AB-type thermal Ir ALD on Ir(100) (A = Ir(cod)(MeCp), B = CH3OH), doses: 10 Pa for 2 s then 100 Pa for 10 s, with 5 s purges, cod: 1,5-cyclooctadiene; a mean-field microkinetic model on RPBE//rev-vdW-DF2 (worse than guessing on published processes) (remark: this model missed its lab check; the model has no sink for the precursor's carbon, so any that stays limits growth; no growth of Ir; that may be false, as this functional puts deposition too far uphill); net Ir deposition per ALD cycle at 100 °C 0.00 atoms/nm²; net Ir deposition per ALD cycle at 200 °C 0.00 atoms/nm²; net Ir deposition per ALD cycle at 300 °C 0.00 atoms/nm²; net Ir deposition per ALD cycle at 400 °C 0.00 atoms/nm²